First-principles data

1. C, two-dimensional (2D) nanosheet, uniaxially strained in-plane by +2%, normal to a shortest lattice vector: PET-OMAD-S (machine-learned potential) lowest optical phonon frequency at Γ (imaginary shown as negative) 879.0 1/cm
2. Al4SbAs3 (P-43m): PET-OMat-S+D3(BJ) (machine-learned potential) lowest optical phonon frequency at Γ (imaginary shown as negative) 74.29 1/cm
3. monoclinic TaNb₅AsP₅ (Cm, no. 8): PET-MAD-S 1.6 (machine-learned potential) lowest optical phonon frequency at Γ (imaginary shown as negative) 110.5 1/cm
4. cubic In₄SbP₃ (P-43m, no. 215): GGA-PBEsol lowest optical phonon frequency at Γ (imaginary shown as negative) 52.04 1/cm
5. orthorhombic ZrNb₄N₅ (Immm, no. 71): PET-MAD-S 1.6 (machine-learned potential) lowest optical phonon frequency at Γ (imaginary shown as negative) -117.7 1/cm
6. Ni2Si (I4/mmm): GGA-PBEsol lowest optical phonon frequency at Γ (imaginary shown as negative) 217.6 1/cm
7. orthorhombic AgCuS (Cmcm, no. 63): GGA-PBE lowest optical phonon frequency at Γ (imaginary shown as negative) 38.79 1/cm
8. cubic Sr₇CaSn₈O₂₄ (Pm-3m, no. 221): MACE-MPA-0 (machine-learned potential) lowest optical phonon frequency at Γ (imaginary shown as negative) -185.8 1/cm
9. cubic BaF₂ (Fm-3m, no. 225): r²SCAN+D3(BJ) (remark: doubtful) lowest optical phonon frequency at Γ (imaginary shown as negative) 195.9 1/cm
10. tetragonal Li₂PdI₆ (I4/mmm, no. 139): MACE-MPA-0 (machine-learned potential) (remark: doubtful: it relaxed to a cell whose proportions differ from the given one's by over 8%) lowest optical phonon frequency at Γ (imaginary shown as negative) -172.0 1/cm
11. orthorhombic B₃N₂P (Imm2, no. 44), +1.5% [001]/[100] shear strain: MACE-MPA-0 (machine-learned potential) lowest optical phonon frequency at Γ (imaginary shown as negative) 274.8 1/cm
12. L10 TiGa (P4/mmm), -1.2% uniaxial strain along [001]: r²SCAN lowest optical phonon frequency at Γ (imaginary shown as negative) 206.4 1/cm
13. rhombohedral Sb₂Te₃ (R-3m, no. 166), (0001) in-plane biaxial strain of -4.5%, no out-of-plane cell relaxation: MACE-MPA-0+D3(BJ) (machine-learned potential) lowest optical phonon frequency at Γ (imaginary shown as negative) 64.93 1/cm
14. FeOCl-type TiNBr, -0.75% (001) biaxial strain: PET-OMAD-S+D3(BJ) (machine-learned potential) lowest optical phonon frequency at Γ (imaginary shown as negative) 68.53 1/cm
15. MgSiNSb (P3m1), -1% uniaxial strain along [0001]: revPBE lowest optical phonon frequency at Γ (imaginary shown as negative) 122.2 1/cm
16. rhombohedral MgHgSeTe (R3m, no. 160): MACE-MPA-0 (machine-learned potential) lowest optical phonon frequency at Γ (imaginary shown as negative) 38.47 1/cm
17. tetragonal Ba₂ZrPbO₆ (P4/mmm, no. 123): LDA lowest optical phonon frequency at Γ (imaginary shown as negative) -33.77 1/cm, average high-frequency dielectric constant 5.232, directionally averaged long-wavelength refractive index 2.287
18. trigonal Pt₂In₃ (P-3m1, no. 164): CHGNet 0.3.0 (machine-learned potential) lowest optical phonon frequency at Γ (imaginary shown as negative) 19.46 1/cm
19. trigonal ZrSe₂ (P-3m1, no. 164), at the lattice parameters of PtSe₂: LDA lowest optical phonon frequency at Γ (imaginary shown as negative) 189.3 1/cm
20. tetragonal CoNi₂Sn₆ (I4/mmm, no. 139): GGA-PBE lowest optical phonon frequency at Γ (imaginary shown as negative) 57.73 1/cm
21. hexagonal Ti₄AlN₃ (P6₃/mmc, no. 194), -1% (0001) biaxial strain: PET-MAD-S 1.6 (machine-learned potential) lowest optical phonon frequency at Γ (imaginary shown as negative) 69.93 1/cm
22. D022 VAl₃ (I4/mmm, no. 139): LDA lowest optical phonon frequency at Γ (imaginary shown as negative) 224.0 1/cm
23. rhombohedral Ca₂F₃Cl (R3m, no. 160): GGA-PBEsol lowest optical phonon frequency at Γ (imaginary shown as negative) 96.49 1/cm, average high-frequency dielectric constant 2.538, directionally averaged long-wavelength refractive index 1.593, optical anisotropy Δn (ne − no) -0.016
24. cubic Sr₂CaMoO₆ (Fm-3m, no. 225), under 3 GPa pressure: GGA-PBEsol lowest optical phonon frequency at Γ (imaginary shown as negative) -192.8 1/cm